The reaction C=C + NH3 → C(NH2)-CH of one molecule with one C=C bond in amorphous hydrogenated carbon (a-C:H) containing 36 at.% hydrogen (C₉₆H₅₄ model) (at one 1.34 Å bond picked as typical, with the attacked C bonded to 1 H and 2 C, and the double bond's other C to 3 C at angles of 117° and 126° to the bond, at the transition state) was studied in r2SCAN+rVV10 (remark: the glass is a bond-switching model), where its partial charge of the attacked carbon from Bader analysis equals 0.22 e, its AIM charge on the double bond's other C equals -0.20 e, its net Bader charge on the reacting molecule's N equals -1.11 e and its Bader charge on the transferred H atom equals 0.44 e.